crystal, space group, system, theory, remark, result
tetragonal TaNbC2, "I4_1/amd, tetragonal", "(101) facet, 11.9 Å thick film", DFT-PBEsol, -, calculated bandgap 0.00 eV
monoclinic Ga5Al2As5Sb2, "Cm, monoclinic", "neutral v_Sb defect (next to 4 Ga), 42-atom host supercell, chemical potentials taken from the elemental phases", DFT-HSE06, doubtful: it includes the strain energy of another functional's geometry, E_form 2.74 eV
hexagonal Mg3PdGa2Al3, "P-62m, hexagonal", "(10-10) facet, 17.8 Å thick film", PET-OMat-S (machine-learned potential), -, γ_surf 0.82 J m⁻²
HgZnSe2, -, "(100) film, about 11 Å thick ({10-10} on the underlying hexagonal axes), with S for the outermost Se", HSEsol, -, CBM depth below vacuum 4.49 eV